Simulation summary

[G0W0 with spin-orbit coupling] hexagonal AuScO2 [No. 194]: calculated band-gap energy = 3.23 eV
[HSE06] orthorhombic Ba5Sb2O2 [No. 38]: calculated band-gap energy = 0.91 eV
[HSE06] orthorhombic CaMgSiS4 [No. 62]: calculated band-gap energy = 4.33 eV
[r2SCAN] tetragonal CaMnC [No. 123]: calculated band-gap energy = 0.00 eV